Simulation summary

indium(III) selenide (In$_{2}$Se$_{3}$) (Cc); r2SCAN+rVV10 with HSE06 band edges; p type limit above valence band: 0.12 eV; n type limit below conduction band: -0.58 eV
calcium magnesium silicide (CaMgSi) (Pnma); r2SCAN with HSE06 band edges; p type limit above valence band: -0.91 eV; n type limit below conduction band: -0.67 eV
zinc sulfide (ZnS) (P3m1); r2SCAN with HSE06 band edges; p type limit above valence band: -0.34 eV; n type limit below conduction band: 0.16 eV
Al2AsP (P-4m2); r2SCAN with HSE06 band edges; p type limit above valence band: -0.26 eV; n type limit below conduction band: -1.04 eV
AgZnAsO4 (I-4); r2SCAN with HSE06 band edges; p type limit above valence band: 1.31 eV; n type limit below conduction band: 0.72 eV
silver cadmium gallium sulfide (AgCd$_{2}$GaS$_{4}$) (I$\bar{4}$2m); r2SCAN with HSE06 band edges; p type limit above valence band: 0.61 eV; n type limit below conduction band: 0.21 eV
BaSi2O5 (C2/c); r2SCAN with HSE06 band edges (remark: only lower bounds); p type limit above valence band: 1.41 eV; n type limit below conduction band: 0.70 eV
magnesium scandium gallium oxide (MgScGaO$_{4}$) (Imma); r2SCAN with HSE06 band edges; p type limit above valence band: 1.78 eV; n type limit below conduction band: 1.17 eV
BaSi$_{6}$ON$_{8}$ (Imm2); r2SCAN with HSE06 band edges; p type limit above valence band: 1.93 eV; n type limit below conduction band: 1.48 eV
ordered CdSe$_{0.5}$S$_{0.5}$ (P$\bar{4}$m2); r2SCAN+rVV10 with HSE06 band edges; p type limit above valence band: -0.16 eV; n type limit below conduction band: -0.92 eV
potassium lithium aluminum phosphide (K$_{2}$LiAlP$_{2}$) (Ibam); r2SCAN with HSE06 band edges; p type limit above valence band: 0.00 eV; n type limit below conduction band: 0.40 eV
c-indium oxide; r2SCAN with HSE06 band edges; p type limit above valence band: 0.94 eV; n type limit below conduction band: -2.18 eV